Simulation summary

We ran rVV10 on C6H6Al2F2O4 (space group P-1) and found that its me* is 1.32 mₑ.
We ran DFT-PBEsol on InGaAl8As4P6 (space group Pm) (-1.5% isotropic strain within the (001) plane) (remark: doubtful) and found that its me* is 0.33 mₑ.
When SnS2 (space group R-3m) (at 1 GPa) is calculated with DFT (r2SCAN), the me* is 0.45 mₑ.
We ran DFT (r2SCAN) on CN (space group Pnnm) (under an applied pressure of 16 GPa) (remark: doubtful: the k-points may have missed a band edge, or a crossing of bands) and found that its me* is 0.95 mₑ.
When Sr5Ge3O8 (space group I4mm) is calculated with DFT (r2SCAN), the me* is 0.42 mₑ.
We ran HISS on C6H6N4O2 (space group P-1) (-2% isotropic strain within the (100) plane) (remark: doubtful) and found that its me* is 2.87 mₑ.
When BaMg2P2O8 (space group P-3) (-1% isotropic strain within the (0001) plane) is calculated with rSCAN, the me* is 0.52 mₑ.
We ran DFT (LDA) on SrCuSeF (space group P4/nmm) (-1.5% isotropic strain within the (001) plane) and found that its me* is 0.22 mₑ.
When KLuS2 (space group P63/mmc) is calculated with hybrid DFT (HSE06), the me* is 0.53 mₑ.
We ran rVV10 on C6H4N2Se (space group P21/c) (under an applied pressure of 6 GPa) (remark: doubtful: the result may have an error that comes from the set-up or the analysis) and found that its me* is 3.09 mₑ.
We ran DFT (r2SCAN) on Ga2AlB2P5 (space group R3m) and found that its me* is 0.43 mₑ.
When In2Ge2O7 (space group Fd-3m) (+1.5% biaxial strain in the (111) plane, other dimensions held) is calculated with DFT (r2SCAN), the me* is 0.20 mₑ.
Measurements on CaO (phase not stated) at ambient pressure find an electron mass of 0.68 m_e (700 to 800 K, polaron, Hall mobility). We ran AM05 on CaO (space group Pm-3m) (at 4 GPa) and found that its me* is 0.57 mₑ.
When Ba4Hf3Se10 (space group I4/mmm) is calculated with DFT (r2SCAN), the me* is 0.24 mₑ.
We ran GAM on MgTl2CdF6 (space group P4/mmm) and found that its me* is 0.53 mₑ.
We ran DFT (LDA) on C4H4O2 (space group P21) (under an applied pressure of 0.5 GPa) and found that its me* is 1.82 mₑ.
When AlGaN2 (space group P3m1) (ε_[0001] = +1.2%, uniaxial) is calculated with DFT-PBEsol, the me* is 0.23 mₑ.
When Zn4O3S (space group I-42m) (ε_[110] = -0.8%, uniaxial) is calculated with optB88-vdW, the me* is 0.15 mₑ.
When Sr2Ca2AsBiO (space group I4mm) (+3% isotropic strain within the (110) plane) is calculated with PBEsol+D3(BJ), the me* is 0.19 mₑ.
We ran DFT-PBEsol on K5CuO2Te (space group P4/mmm) and found that its me* is 0.57 mₑ.
When CsMg2Hg2As3 (space group Pmmm) is calculated with DFT (r2SCAN), the me* is 0.07 mₑ.
We ran HSE06+D3(BJ) on CO2 (space group Pbcn) (under an applied pressure of 6 GPa) and found that its me* is 0.82 mₑ.
When Y2SO6 (space group I-42m) is calculated with AM05, the me* is 0.96 mₑ.
When Ba3SrGe2O8 (space group Amm2) (under +4.5% shear between [100] and [010]) is calculated with BEEF-vdW, the me* is 0.43 mₑ.